[MACE-MPA-0 (machine-learned potential)] YNi2Ge (#194): lowest optical phonon at the zone centre (negative if imaginary) = 76.09 cm⁻¹
[PBEsol] Nb2WRuO8 (#65): lowest optical phonon at the zone centre (negative if imaginary) = -231.4 cm⁻¹
[MEAM (force field)] FeCoNi (#62): lowest optical phonon at the zone centre (negative if imaginary) = 116.6 cm⁻¹
[MACE-MPA-0+D3(BJ) (machine-learned potential)] Sr8N4O (F-43m): lowest optical phonon at the zone centre (negative if imaginary) = 80.09 cm⁻¹
[MEAM (force field)] Pd2Ni (#71): lowest optical phonon at the zone centre (negative if imaginary) = 130.7 cm⁻¹
[MEAM (force field)] CoNi2 (Immm): lowest optical phonon at the zone centre (negative if imaginary) = 197.1 cm⁻¹
[PET-OMat-S (machine-learned potential)] NbAu4 (#87): lowest optical phonon at the zone centre (negative if imaginary) = 69.22 cm⁻¹
[PBEsol] PdIn2 (#140): lowest optical phonon at the zone centre (negative if imaginary) = 77.71 cm⁻¹
[PBEsol] Mg2Rh3In (P4/mmm): lowest optical phonon at the zone centre (negative if imaginary) = 102.3 cm⁻¹
[PET-OMAD-S (machine-learned potential)] CaIrB (#12) (remark: doubtful): lowest optical phonon at the zone centre (negative if imaginary) = 53.70 cm⁻¹
[MACE-MPA-0 (machine-learned potential)] FeIrB (#43): lowest optical phonon at the zone centre (negative if imaginary) = 81.49 cm⁻¹
[EAM (force field)] Pt4PdCu4 (#139): lowest optical phonon at the zone centre (negative if imaginary) = 73.89 cm⁻¹
[PET-OMat-S (machine-learned potential)] Ni3Cu2Al5 (#65): lowest optical phonon at the zone centre (negative if imaginary) = 47.67 cm⁻¹
[PBEsol] InAl2P2As (#8): lowest optical phonon at the zone centre (negative if imaginary) = 77.43 cm⁻¹
[r2SCAN] InAu2SbBi2 (#160): lowest optical phonon at the zone centre (negative if imaginary) = 28.35 cm⁻¹
[MACE-MPA-0+D3(BJ) (machine-learned potential)] Mg2CdS2Se (#36): lowest optical phonon at the zone centre (negative if imaginary) = 44.90 cm⁻¹